Calculated properties

PBEsol predicts that polar orthorhombic (Pca21) HfO2 with Sc on 6.25% of the cation sites and compensating vacancies on 1.56% of the O sites ((001) film, equibiaxial strain -2%, one SQS realization, cell contents Hf30Sc2O63) (remark: not checked against measurements) has a direction-averaged clamped-strain static permittivity of 20.7, an εzz^S (static, z along the film normal) of 22.0, a one third of the trace of the optical dielectric tensor of 5.11, an ε11^S (static, a = long axis) of 18.4, an ε22^S (static) of 21.7 and a static relative permittivity εr along the polar c-axis at constant strain of 22.0.
harmonic transition-state theory on r2SCAN+rVV10//rev-vdW-DF2 gives BH3* + F* → BH2* + HF* on Mo(110) predosed to 10.7 F per nm² (supercell area of 1.12 nm²) (remark: the same calculation in rev-vdW-DF2 missed its lab check on clean surfaces' barriers; the layer rearranges into a higher form than its reference, and a lower one may exist; the layer has a lower arrangement that the search missed) a log₁₀(k1/s⁻¹), forward step, per site with θ = 1 for each adsorbed reactant, T = 200 °C of -4.1, a log₁₀(k1/s⁻¹), forward step, per site with θ = 1 for each adsorbed reactant, T = 300 °C of -1.1 and a log₁₀(k1/s⁻¹), forward step, per site with θ = 1 for each adsorbed reactant, T = 400 °C of 1.1.
scalar-relativistic CCSD(T) predicts that an isolated pair of neutral Na and P atoms (lowest electronic state found, head-on collision, by centre-of-mass energy) (remark: not checked against measurements) has a distance of closest approach r0 at E = 1 eV of 1.952 Å, a distance of closest approach r0 at E = 3 eV of 1.759 Å, a distance of closest approach r0 at E = 10 eV of 1.409 Å, a distance of closest approach r0 at E = 30 eV of 1.076 Å, a distance of closest approach r0 at E = 100 eV of 0.793 Å and a distance of closest approach r0 at E = 300 eV of 0.586 Å.
r2SCAN+rVV10 gives a surface Hf atom (bonded to 6 O, and to I of the adsorbate; 3.1 Å below the adsorbate-free surface's top heavy atom) beside intact adsorbed HfI4 on amorphous HfO2 with 6.7 OH per nm² (coverage 0.84 per nm²) (remark: one small patch, and a learned potential made the glass) a shortest Hf–O bond length of 2.03 Å, a longest Hf–O bond of 2.22 Å and a Hf–I(ads) bond length of 3.34 Å.
r2SCAN+rVV10 on r2SCAN geometries predicts that amorphous SiO2 with one added Be atom (charge +2, Fermi level at the gap centre, ⟨lowest-energy site⟩ averaged over the simulation cells) (remark: not checked against measurements; a learned potential made the glass) has a solution energy with respect to elemental bulk Be of 0.94 eV and an E_sol (ref. free Be atom) of -2.94 eV.
scalar-relativistic LDA gives a pair of neutral Xe and Tl atoms in vacuum (ΔE = E_pair − ΣE_atom, lowest electronic state identified) (remark: not checked against measurements) an energy relative to the separated atoms at R = 0.9 Å of 591.4 eV, an energy relative to the separated atoms at R = 1 Å of 376.3 eV and an energy relative to the separated atoms at R = 1.1 Å of 242.7 eV.
HSE06 predicts that Cl_{i} in gallium phosphide (in the most stable geometry along its diffusion pathway) (remark: a rival form or path lies close; not checked against measurements) has a V_rel (q = +1, EF = VBM) of 24.1 Å3 and a relaxation volume in charge state +1 with the Fermi level at the conduction band minimum of 20.9 Å3.
r²SCAN predicts that tetragonal (P42/nmc) ZrO2 with Ge on 3.12% of the cation sites and uncompensated vacancies on 3.12% of the O sites (stress-free, one quasi-random Zr31GeO62 cell) (remark: not checked against measurements) has a computed VBM–CBM gap (counting any defect levels) of 1.55 eV.
RPBE on r2SCAN geometries predicts that Cu on N's site in MoN [Pnma] (rich limits set by the pure elements or spontaneous vacancies, ignoring other compounds) (remark: not checked against measurements; the perfect host can distort, which makes this less sure) has a heat of solution of bulk copper at the Mo-rich limit of 3.59 eV and a heat of solution of bulk copper at the N-rich limit of 4.03 eV.
DD-r2SCAN predicts that Ti_{i} in 4H-silicon carbide (N↑ − N↓ equivalent to 2 μB at q = +2 and 3 μB at q = +1) (remark: such values missed their lab check) has a reorganization energy in charge state +2, from the optimized geometry of charge state +1 of 0.37 eV, a Huang–Rhys S of the final charge state +2 after a vertical transition at the geometry of charge state +1 of 5.2, a 1D effective phonon energy ħΩ, charge +2, +2/+1 CCD of 62 meV, a reorganization energy in charge state +1, from the optimized geometry of charge state +2 of 0.34 eV, a Huang–Rhys S of the final charge state +1 after a vertical transition at the geometry of charge state +2 of 4.9 and a 1D effective phonon energy ħΩ, charge +1, +2/+1 CCD of 61 meV.
HSE06 gives Nb_{Sn} in alpha-tin monoxide (remark: this method missed its lab check) a lowest stable net charge of 0.00 e.
r²SCAN predicts that wurtzite-structure Al0.67Sc0.33N with 16.7% of its cation sites occupied by Ga ((0001) film, equibiaxial strain 0%, one SQS realization, cell contents Al24Sc16Ga8N48) (remark: the same calculation in r2SCAN+rVV10 missed its lab check) has a high-frequency dielectric constant perpendicular to the c axis of 5.14 and an ion-clamped dielectric constant parallel to c of 5.37.
one-shot HSE06 on r2SCAN+rVV10 orbitals and geometries predicts that a vacuum-separated ZrO2 (111) slab containing 2 cation planes and constructed from the cubic structure (space group Fm-3m) (uncovered surfaces, symmetry kept fixed) (remark: not checked against measurements; keeps its phase only while its symmetry is held; the k-mesh can miss a band edge) has an E_vac − E_VBM averaged over both surfaces of 7.96 eV, an electron affinity χ (two-surface average) of 2.29 eV and a computed VBM–CBM gap (counting any surface states) of 5.67 eV.
r2SCAN-D4//rev-vdW-DF2 predicts that solid Zr(C7H7)(C5H5) (C7H7 has SMILES C1=CC=C[CH-]C=C1) (molecular solid, space group: Pnma, formula units per primitive cell: 4) (remark: the same calculation in rev-vdW-DF2 missed its lab check on differences between like compounds) has a ΔE_sub (static, no vibrations) of 95.2 kJ/mol, a molar sublimation enthalpy Δ_subH_m(298 K) of 89.2 kJ/mol and a D4 term of the sublimation energy excluding zero-point and thermal effects of 52.3 kJ/mol.
HSE06 on r2SCAN+rVV10 geometries predicts that Ge-doped polar orthorhombic (Pca2_1) ZrO2 with Ge on 3.12% of the cation sites and uncompensated vacancies on 1.56% of the O sites (all stresses relaxed to zero, one SQS model Zr31GeO63, homogeneous (not domain-wall) switching with polar and spacer layers swapped) (remark: the band's highest image may be no saddle) has a computed VBM–CBM gap (at the transition state) of 3.65 eV.
rev-vdW-DF2 predicts that an ordered monolayer of the phosphonic acid C12H11O3P (R-PO(OH)2 → RPO3H* + ½ H2, R = biphenyl-4-yl) on bare Cu(100) (4.51 molecules per nm², 2 per cell) (remark: not checked against measurements) has a reaction energy per molecule relative to the uncoated surface and gas-phase molecules (negative = favorable) of -2.31 eV, a reaction energy per unit area relative to the uncoated surface and gas-phase molecules (negative = favorable) of -10.4 eV/nm² and a work function of the unfunctionalized surface of 4.81 eV.
LAK on r2SCAN geometries gives InGaZnO4:Si (R3m, 11.1% substitution on the Ga site, [Si] = 1.4×10²¹ cm⁻³) (Ga and Zn ordered into separate layers, periodic impurities in the neutral charge state, lattice vectors from r2SCAN before doping, SOC off) (remark: not checked against measurements) a no. of mobile electrons per dopant atom of 1.
r2SCAN on r2SCAN+rVV10 geometries predicts that intact adsorbed ZrBr4 on hydroxyl-covered (0001) face of alpha-Al2O3 bearing 15.3 bridged OH groups per square nanometre (adsorbed at a surface density of 0.73 × 10¹⁴ per cm²) has a vacuum level with the adsorbate relative to that of the adsorbate-free surface of 2.05 eV.
r²SCAN gives an O atom (bonded to 2 Ga and 1 Zn; 2.69 Å from the defect) at interstitial H (charge -1; as H on metal; nearest metals In at 1.8 Å, Ga at 2.3 Å, Ga at 2.7 Å, Zn at 2.8 Å and Zn at 3.0 Å) in amorphous indium gallium zinc oxide with an atomic ratio of In:Ga:Zn = 4:2:3 (remark: not checked against measurements; a learned potential made the glass; usually not the lowest form at this charge; without the cell's charged background, about 0.2 eV higher per unit of positive charge; with the core hole its sign may differ) an initial-state oxygen 1s core-electron binding energy minus its mean value in the film without defects of 0.31 eV and a ΔEB(O 1s, initial state) with respect to the same site in the defect-free cell of -0.10 eV.
ωB97M-V//ωB97X-D3(BJ) predicts that the gas-phase fragmentation [RuH2]⁺ (rearranged structure) → [RuH]⁺ + H (remark: not checked against measurements; a ground state's spin is unsure) has a reaction energy for dissociation at 0 K of 3.53 eV.
rev-vdW-DF2 predicts that surface-bound MoO2(NH)Br on (001)-oriented, Mo/N-terminated beta-phase Mo2N (remark: the program warned about an electronic state) has a net Bader charge of the adsorbate of -1.72 e, a work function shift on adsorption at 1 adsorbate per 1.08 nm² of 0.37 eV and a largest harmonic frequency of the adsorbed species of 3404 cm-1.
LAK on r2SCAN geometries gives an In atom (with a share of the trapped electrons; neighbours O at 2.15 and 2.26 Å; nearest metal Ga at 2.87 Å; 3.63 Å from the defect) at an O vacancy holding one H (charge -1; as H on metal; the missing O was bonded to 3 In; nearest metals In at 1.6 Å, In at 2.1 Å, Ga at 3.1 Å, In at 3.5 Å and In at 3.6 Å) in amorphous In-Ga oxide (In:Ga = 1:1) (remark: such values missed their lab check, which had only other elements; a learned potential made the glass; it may ionize in a larger cell; metals trap two of the electrons, and in HSE06 such forms are almost never as stable as charge +1) an indium-115 quadrupolar coupling C_Q of -392 MHz and an asymmetry parameter η of the electric field gradient tensor of 0.65.
PBE0-D3(BJ)//ωB97X-D3(BJ) gives the gas-phase dissociation Ag(NH3) → Ag + NH3 (remark: not checked against measurements) a BDE(0 K) of 0.24 eV.
HSE06 on r2SCAN geometries predicts that an O atom (bonded to 2 In, 1 Ga and 1 Zn; 2.93 Å from the defect) at an O vacancy holding one H (charge -1; as H on metal; the missing O was bonded to 1 In, 1 Ga and 2 Zn; nearest metals Zn at 2.1 Å, In at 2.3 Å, Zn at 2.3 Å, Ga at 2.5 Å and Ga at 3.4 Å) in amorphous In-Ga-Zn oxide (In:Ga:Zn = 1:1:2) (remark: such values missed their lab check; a learned potential made the glass; metals trap two of the electrons, and in HSE06 such forms are almost never as stable as charge +1; includes a lasting rearrangement of the glass) has a ¹⁷O quadrupolar coupling constant C_Q of -4.03 MHz.
scalar-relativistic r2SCAN predicts that a pair of neutral Sc and Kr atoms in vacuum (most stable electronic state found, plus sign indicates excess positive charge on the Kr side) has an electric dipole moment at an internuclear distance of 0.6 Å of 1.41 D, an electric dipole moment at an internuclear distance of 0.7 Å of 1.96 D, an electric dipole moment at an internuclear distance of 0.8 Å of 0.26 D, an electric dipole moment at an internuclear distance of 0.9 Å of 1.18 D, an electric dipole moment at an internuclear distance of 1 Å of 0.61 D and an electric dipole moment at an internuclear distance of 1.1 Å of 0.87 D.
r2SCAN ΔSCF on r2SCAN+rVV10 geometries gives an Al atom (bonded to O and 2 C, and to 2 Ir of the surface) of intact adsorbed AlMe2(OiPr) on bare Ir(111) (coverage 0.98 per nm²) (remark: not checked against measurements; partly dissociated, with a bond stretched by over 18%) a core-level Al 2p3/2 binding-energy shift (relative to Al bonded to O and 2 C in gaseous AlMe2(OiPr), after adding the adsorbate-free surface's work function) of -0.99 eV, an initial-state part of the Al 2p3/2 shift (relative to Al bonded to O and 2 C in gaseous AlMe2(OiPr), after adding the adsorbate-free surface's work function) of 1.75 eV and a final-state (screening) part of the Al 2p3/2 shift (relative to Al bonded to O and 2 C in gaseous AlMe2(OiPr), after adding the adsorbate-free surface's work function) of -2.74 eV.
ωB97X-D3(BJ) predicts that gaseous Ta(vinyl)F4⁺ (doublet, cation of: tetrafluoro(vinyl)tantalum) has a zero-point energy EZP of 1.324 eV.
PBEsol gives polar orthorhombic (Pca21) HfO2 with Sr on 3.12% of the cation sites and compensating vacancies on 1.56% of the O sites (zero stress, single Hf31SrO63 SQS, single domain, axis 1 ∥ long axis, axis 3 ∥ P (fluorite reference)) (remark: not checked against measurements) an elastic constant C44 of 87 GPa, an elastic constant C55 of 84 GPa and an elastic constant C66 of 120 GPa.
transition-state theory on optB88-vdW//r2SCAN+rVV10 predicts that the reaction [C4H9S]* + Ru(dmbd)(CO)3 → [C4H9S]Ru(dmbd)(CO)2* + CO (Ru(dmbd)(CO)3 = tricarbonyl(2,3-dimethylbutadiene)ruthenium) at a full inhibitor layer of butanethiol (bound by BuSH → C4H9S* + ½ H2; 5.7 per nm²) on bare Ru(0001) slab (lateral cell area 1.57 nm², under 10 Pa of gas) (remark: not checked against measurements; from a constrained structure, not a true saddle; the final products' energy is unknown; with estimated vibrations) has a log10(net TOF / s⁻¹) at 150 °C, without competing reactions of -73.8, a log10(net TOF / s⁻¹) at 250 °C, without competing reactions of -60.2 and a log10(net TOF / s⁻¹) at 350 °C, without competing reactions of -51.0.
ωB97M-V//ωB97X-D3(BJ) gives the gas-phase dissociation Ru(CO)(PMe3)⁺ → Ru(PMe3) + CO⁺ (remark: not checked against measurements; far from the other functionals) a reaction energy for dissociation at 0 K of 10.38 eV.
HSE06-D3(BJ)//r2SCAN+rVV10 with a ωB97M-V cluster correction predicts that the etch step (*O)2Si(OH)2 + HCOOH(g) → (*O)Si(OCHO)(OH)2 + *OH (HCOOH breaking the Si-O back bond; once the site has reacted with 1 H2O) on SiO2(101) surface in the α-cristobalite phase with a silanol number of 4.9 OH/nm² (single silanols) (cell area 1.63 nm²) (remark: r2SCAN+rVV10 missed its lab check on barriers) has an Ea (from the adsorbed state) of 1.41 eV, an E(TS) − E(separated reactants) of 0.57 eV and a reverse barrier of 0.55 eV.
r2SCAN with HSE06 band edges + a hydrogenic model with r2SCAN's band mass gives Se_{As} in aluminum arsenide (dopant-favourable growth limit, (Δμ_Se, Δμ_As) = (-1.68, -1.25) eV with respect to the elements) (remark: not checked against measurements) an E_form at the VBM (q = 0) of 1.06 eV.